Computed values

Task: estimate the HSE06 result for ZrSn(BO3)2 (space group R-3, No. 148).
Answer: magnetic moment 0.00 μB per atom

Task: estimate the r²SCAN result for ZrSnTe (space group P4/nmm).
Answer: shear modulus 57 GPa and Young's modulus 141 GPa

Q: What does Boltzmann equation in the hybrid HSE06 give for Ge3P4 (space group P-43m, No. 215) (temperature: 300)?
A: The mean lattice thermal conductivity at 300 K by the Boltzmann equation in HSE06 is 24.74 W/(m K), the lattice thermal conductivity in its worst direction at 300 K by the Boltzmann equation in HSE06 is 24.74 W/(m K), the ratio of the best direction's lattice thermal conductivity to the worst's at 300 K by the Boltzmann equation in HSE06 is 1.00, the mean width of the phonons, as a share of their frequency, at 300 K by the Boltzmann equation in HSE06 is 0.28 % and the share of the lattice thermal conductivity that is tunnelling between modes at 300 K by the Boltzmann equation in HSE06 is 0.53 %.

Q: What does Boltzmann equation in r²SCAN+rVV10 give for chalcopyrite BeSnP2?
A: The share of the lattice thermal conductivity that is tunnelling between modes at 300 K by the Boltzmann equation in r2SCAN is 0.38 %, the ratio of the best direction's lattice thermal conductivity to the worst's at 300 K by the Boltzmann equation in r2SCAN is 1.12, the lattice thermal conductivity in its worst direction at 300 K by the Boltzmann equation in r2SCAN is 32.51 W/(m K), the mean width of the phonons, as a share of their frequency, at 300 K by the Boltzmann equation in r2SCAN is 0.29 %, the mean lattice thermal conductivity at 300 K by the Boltzmann equation in r2SCAN is 35.10 W/(m K) and the mean lattice thermal conductivity in r2SCAN with dispersion forces at 300 K in grains of 20 nm is 4.04 W/(m K).

Task: estimate the RPBE result for the (101) surface of CaMgPd (space group Pnma).
Answer: adsorption energy of H by RPBE -0.37 eV

Q: What does r²SCAN+rVV10 give for TlBiP2Se6 (space group P2_1/c, No. 14)?
A: The shear modulus is 11 GPa and the Young's modulus is 30 GPa.

Q: What does HSE06 give for RbNiAsO4 (space group R-3, No. 148)?
A: The highest vibration at Γ, without the longitudinal shift, in HSE06 is 893 cm⁻¹, the strength of the strongest infrared line in HSE06 is 1191 km/mol per formula unit, the strength per volume of all the infrared lines in HSE06 is 27.94 km/mol per Å³, the share of the strongest infrared line in the strength of all, in HSE06 is 39 % and the frequency of the strongest infrared line in HSE06 is 758 cm⁻¹.

Q: What does r²SCAN+rVV10 give for the (100) surface of AgIn5S8 (space group F-43m)?
A: The surface energy is 0.52 J/m².

Task: estimate the r²SCAN result for β-silver aluminium oxide.
Answer: magnetic moment 0.00 μB per atom

Task: estimate the PBEsol result for Th3P4-type La3S4.
Answer: phonon-limited resistivity at 300 K 238.3 μΩ cm
Measurements on La3S4 (I-43d) find a resistivity of 350 μΩ cm (cubic, 300 K).

Q: What does r²SCAN give for Ag2CuSbSe4 (space group I-42m, No. 121)?
A: The magnetic moment is 0.00 μB per atom.

Task: estimate the r²SCAN+rVV10 result for a (110) slab of ordered Mg0.25Cd0.75Se (space group I-42m, No. 121).
Answer: surface energy 0.52 J/m²